First-principles data

Crystal; Space group; System; Functional; Valence band maximum below the vacuum level [eV]
Cu2CdGeSeS3; Cm, No. 8; (11-2) surface, Cu termination above S, from the bulk band edges; hybrid DFT (HSE06); 5.80